| Crystal | Space group | Case | Method | Remark | Result |
|---|---|---|---|---|---|
| oxidation of the Ge–Si bond in Ge(SiH3)(OH)2-SiH3 (a cluster model of SiGe) by aqueous H2O2 in the presence of F⁻ | - | 3 further explicit waters, etchant at 1 mol/L, its parts already together, multistep oxidation | r2SCAN-D4/SMD//B3LYP-D4 | this method missed its lab check | Gibbs energy of the fourth transition state relative to the separated reactants (Ge-O forms, O-O breaks and 2 H transfers, 25 °C) 37.3 kJ/mol; Gibbs free energy change from the separated reactants to the product complex at 25 °C -448.7 kJ mol⁻¹ |
| 4H-SiC | P63mc | Sc on Si's site next to interstitial C, 4H polytype, charge -1, Cs symmetry, local vibrational mode: the 3rd highest of 3, mostly of atoms other than the defect's C, in a phonon gap | r2SCAN | - | mode KE fraction on one nearby C 0.28; modal kinetic energy fraction (one C at 1.35 Å from the defect C) 0.26; mode KE fraction on one nearby Si 0.07; kinetic energy distribution (KED) fraction for one scandium atom 2.10 Å from the defect's carbon 0.06; fractional contribution of the defect's carbon atom to the kinetic energy of the mode 0.04 |
| Pd2Si | P-62m | Pd–Si vacancy pair | r2SCAN | not checked against measurements; may depend on the cell's size; the crystal distorts easily, so it may depend on the cell | E_b (Si vacancy and Pd vacancy, > 0 is attractive) 0.15 eV |
| product complex of the gas-phase reaction Si(CH3)3(OCH3) + Si(OH)3(Si(OH)3) → Si(CH3)3(Si(OH)3) + Si(OH)3(OCH3) | - | singlet; second reactant: a molecular model of an oxygen vacancy, which is an Si-Si bond; surface modeled: silica | ωB97X-D3(BJ) | - | S − ΣS(free reactants) at 298 K, 1 bar -183.4 J/(mol K); net Hirshfeld charge on the first reactant moiety -0.03 e |
| isolated slab with 6 metal-atom layers built from bulk P42/nmc HfO2 in the (101) orientation | - | indexed on a 3.6 × 3.6 × 5.2 Å cell, bare, doped with 1 La for Hf and 1 interstitial H per 45 Å² cell, dopants in the second cation layer | r2SCAN on r2SCAN+rVV10 geometries | not checked against measurements; the doped film is only metastable | E_sol (from H2O and hexagonal La2O3, releasing m-HfO2) -0.250 eV per La; E_vac offset change vs. undoped film (dopant-side face − far face) 0.09 eV |
| C | Fd-3m | Cl on C's site, charge -2, spin 1/2, about Cs symmetry, nucleus: C with 4 C at 1.53 to 1.55 Å, 2.35 Å from the atom with the most spin | r2SCAN on HSE06 geometries | - | spin density integrated over the atom's Voronoi cell 0.015 electrons |
| one K atom on free-standing monolayer 1H-WSe2 with O in place of one Se of the upper face | - | - | RPBE on r2SCAN+rVV10 geometries | the same calculation in r2SCAN+rVV10 missed its lab check | adsorption energy at the most stable site, relative to the isolated atom (positive = bound) 0.93 eV; E_TS (through-sheet penetration, free atom = 0) 7.31 eV; relative energy of the deepest site (zero: adatom on pristine sheet) -0.47 eV; energy change from an adatom on the pristine sheet to the transition state for crossing the sheet 7.77 eV |
| monoclinic HfO2 | P21/c | defect pair of H at an interstitial site and a Sr substitutional on Hf, net spin 1 μB at charge 0 and 0 μB at charge -1 | HSE06 + one-dimensional multiphonon theory | one charge is never the lowest (negative U); the host also self-traps holes; from an extrapolated curve; near or past the s-wave limit, so it only shows fast capture; such values missed their lab check badly, and real capture can be far faster | direct non-radiative multiphonon capture cross-section for holes at 300 K, defect initially in charge state -1 2.4e-14 cm²; direct non-radiative multiphonon capture cross-section for holes at 150 K, defect initially in charge state -1 4.4e-14 cm²; direct non-radiative multiphonon capture cross-section for holes at 450 K, defect initially in charge state -1 1.6e-14 cm²; direct multiphonon rate coefficient for hole capture at T = 300 K into the defect with initial charge q = -1 1.6e-07 cm³/s; activation energy of the hole capture cross section near 300 K for charge state -1 -0.02 eV |
| a-InZnO (In:Zn = 1:3) | - | O atom (bonded to 1 In and 3 Zn; 3.13 Å from the defect) at interstitial H (charge -1; as H on metal; nearest metals Zn at 1.7 Å, In at 1.9 Å, Zn at 2.6 Å, Zn at 2.8 Å and Zn at 3.2 Å) | LAK on r2SCAN geometries | such values missed their lab check; a learned potential made the glass; usually not the lowest form at this charge; the sign means little, as η is near 1 | ¹⁷O quadrupole coupling C_Q (eQV_zz/h) -1.40 MHz |
| one adsorbed Al atom on an Ru(0001) substrate | - | - | RPBE | the same calculation in r2SCAN+rVV10 missed its lab check on metal adatoms | E_b of the adatom relative to the free atom (negative = bound) -3.736 eV |
| BF3/Ir(111) adsorption system | - | - | r2SCAN+rVV10//rev-vdW-DF2 | the same calculation in rev-vdW-DF2 missed its lab check | ΔE_ads (negative for stable adsorption) -0.32 eV; formation energy E_f with respect to gaseous HF, BH3 and H2 -4.62 eV |
| SrPdIn | Pnma | r2SCAN structure, axes b < a < c | LAK + Boltzmann transport with a constant mean free path | the same calculation in r2SCAN missed its lab check; so anisotropic that a polycrystal's value can lie far from the mean | initial slope dρ_H/dB of the ordinary Hall resistivity for B ∥ a at 295 K (negative if electron-like) 3.23 ×10⁻¹⁰ m³/C; 295 K ordinary Hall coeff. (low field, B along b, − for electrons, + for holes) -5.28 ×10⁻¹⁰ m³/C; low-field ordinary Hall coefficient R_H at 295 K for B ∥ c 3.27 ×10⁻¹⁰ m³/C; ordinary Hall coefficient R_0 in the weak-field limit at 295 K, averaged over directions (negative for electron-like carriers) 0.407 ×10⁻¹⁰ m³/C |